| compound | space group | case | theory | remark | result |
|---|---|---|---|---|---|
| CdN2RbY | Ima2, No. 46 | - | PET-MAD-S 1.6 (machine-learned potential) | - | ω_max(Γ) of the simulation cell 552.8 cm⁻¹; E − E(P-4m2 ordering) 88.96 meV per atom |
| BaO6SrTiZr | P4_2/m, No. 84 | - | SevenNet-0+D3(BJ) (machine-learned potential) | - | ω_max(Γ) of the simulation cell 803.6 cm⁻¹; E − E(I-4 ordering) -0.666 meV per atom |
| MnSe | I-4m2, No. 119 | (110) biaxial strain, ε∥ = -3.6%, ε⊥ = 0 | GGA-PBE | - | ω_max(Γ) of the simulation cell 241.2 cm⁻¹; maximum spin magnetic moment on a single atom 4.007 μ_B; E(ε) − E(0) 21.08 meV per atom; average of the two in-plane principal stresses (tension taken as positive) -4.020 GPa |
| ordered Sn0.25Si0.75O2 | Imm2, No. 44 | - | rigid-ion Morse (force field) | - | ω_max(Γ) of the simulation cell 1040 cm⁻¹; E − E(Cmmm ordering) 6.145 meV per atom |
| O2Zr | Ccce, No. 68 | same cell size and shape as TiO2 | r2SCAN meta-GGA | - | ω_max(Γ) of the simulation cell 856.0 cm⁻¹ |
| WMoO6 | C2/m | - | GGA-PBE | - | ω_max(Γ) of the simulation cell 1001 cm⁻¹; energy relative to the Cmm2 phase (form 1) 59.40 meV per atom |
| BaLi2Se4Sn | P-42_1m, No. 113 | - | PET-OMat-S (machine-learned potential) | - | ω_max(Γ) of the simulation cell 355.0 cm⁻¹; E − E(I-42m ordering) 246.2 meV per atom |
| CaO6Sn2Sr | Pmma, No. 51 | ordered Pmma structure with 67% unlike-atom pairs | rigid-ion Morse (force field) | - | ω_max(Γ) of the simulation cell 852.0 cm⁻¹; E − E(Imm2 ordering) 2.566 meV per atom |
| Mg4SSeTe2 | Imm2, No. 44 | - | PET-OMAD-S (machine-learned potential) | - | ω_max(Γ) of the simulation cell 297.4 cm⁻¹; E − E(P4/mmm ordering) -20.45 meV per atom |
| rhombohedral NaNbO3 | R3c, No. 161 | - | GGA-PBEsol | - | ω_max(Γ) of the simulation cell 904.5 cm⁻¹ |
| Ti2NbN3 | Pmmn | - | PET-MAD-S 1.6 (machine-learned potential) | - | ω_max(Γ) of the simulation cell 570.9 cm⁻¹; E − E(Pmmm ordering) -8.075 meV per atom |
| S2W | - | 2D form | PET-OMat-S (machine-learned potential) | - | ω_max(Γ) of the simulation cell 415.0 cm⁻¹ |
| Br4Cd2F2Zn | P4/mmm, No. 123 | - | GGA-PBEsol | - | ω_max(Γ) of the simulation cell 526.2 cm⁻¹; E − E(I4/mmm ordering) -21.65 meV per atom |
| NiO | - | sheet | MACE-MPA-0 (machine-learned potential) | - | ω_max(Γ) of the simulation cell 335.4 cm⁻¹ |
| PbRuS4 | Cmmm, No. 65 | - | MACE-MPA-0 (machine-learned potential) | - | ω_max(Γ) of the simulation cell 340.1 cm⁻¹ |
| AgFeO2 | Cmcm, No. 63 | under uniaxial strain of +2% in the [100] direction | PET-OMat-S (machine-learned potential) | - | ω_max(Γ) of the simulation cell 629.1 cm⁻¹; E(ε) − E(0) 2.572 meV per atom; stress along the uniaxial loading direction (positive for tension) 3.143 GPa |
| SSn | Pmn2_1, No. 31 | - | r2SCAN+rVV10 | doubtful: it relaxed to a cell whose proportions differ from the given one's by over 8% | ω_max(Γ) of the simulation cell 266.3 cm⁻¹ |
| Fe | I4/mmm | -3.6% biaxial strain in the (110) plane, other dimensions held | PET-OMat-S (machine-learned potential) | - | ω_max(Γ) of the simulation cell 310.3 cm⁻¹ |
| CrNaO2 | C2/m, No. 12 | - | r2SCAN meta-GGA | - | ω_max(Γ) of the simulation cell 583.9 cm⁻¹; maximum spin magnetic moment on a single atom 2.418 μ_B |
| AlGa2N4Sc | Cm, No. 8 | - | MACE-MPA-0 (machine-learned potential) | - | ω_max(Γ) of the simulation cell 650.0 cm⁻¹; E − E(P4mm ordering) -12.09 meV per atom |
| BaO6SnSrTi | P4/nmm, No. 129 | - | MACE-MPA-0 (machine-learned potential) | - | ω_max(Γ) of the simulation cell 749.7 cm⁻¹ |
| BrClCu | Imm2, No. 44 | - | DFT-LDA | doubtful | ω_max(Γ) of the simulation cell 318.1 cm⁻¹ |
| CuO3Ta | R-3c, No. 167 | - | GGA-PBEsol | - | ω_max(Γ) of the simulation cell 831.4 cm⁻¹ |
| face-centered cubic Ru | - | - | SevenNet-l3i5 (machine-learned potential) | - | ω_max(Γ) of the simulation cell 157.4 cm⁻¹ |